Simulation summary

* AgGaTe2 (space group P21/c), (010) surface, 12.2 Å film: HSE06 hybrid DFT VBM depth below vacuum 5.70 eV
* Cs₂AgBiBr₆ (space group #139), Te atom occupying a Br lattice site (Te_{Br}), 1 of 18 replaced: DFT (PBEsol) substitution energy 2.43 eV
* Tl₃AgH₄ (space group #44): HSE06 hybrid DFT (remark: doubtful) direction-averaged hole mass m_h (harmonic mean) 0.371 m_0
* SrHgO₂, thin film exposing the (112̄0) face, thickness ~12 Å, Zn replacing the outermost Hg atoms: optB88-vdW electron affinity 1.97 eV
* Ni₅Co₃Cu₃ (space group #8): EAM (force field) v_t (polycrystal) 2.894 km/s, Debye temperature (elastic) 430.6 K
* Nb5W3 (space group Cmmm): r2SCAN meta-GGA density of states N(E) averaged over approximately E_F ± 0.4 eV 0.907 states/eV per atom, G_VRH 45.99 GPa, Hill Young's modulus E_H 129.1 GPa, VRH Poisson's ratio 0.403, longitudinal wave velocity of the polycrystalline aggregate 4.788 km/s, v_t (polycrystal) 1.928 km/s
* Hf₂NiCu₃Al₂ (space group #156): MACE-MPA-0 (machine-learned potential) frequency of the lowest Γ-point optical mode (negative values denote imaginary frequencies) 87.06 cm-1
* B₃P₂Sb (space group #156), neutral B vacancy (V_{B}) (site 5 of 6), supercell size: 48 atoms, reference: pure elements: OFR2 (remark: doubtful: it includes the strain energy of another functional's geometry) E_f 3.12 eV
* Cr₂Al (101̄0) (space group #164), 3.5 Å thick: r2SCAN meta-GGA (remark: doubtful) mean nearest-neighbour distance 2.081 Å, separation of the closest pair of atoms 1.852 Å
* FeCoNi₃ (110) (space group #107), 5.2 Å thick: DFT (PBEsol) magnetic moment 1.33 μ_B/atom
* VFe₂NiPt₂ (space group #107): SevenNet-0 (machine-learned potential) average volume per atom 13.1 A^3/atom
* ordered AlTe₀.₅S₀.₅ (space group #123): HSEsol density of states N(E) averaged over approximately E_F ± 0.4 eV 0.282 states/eV per atom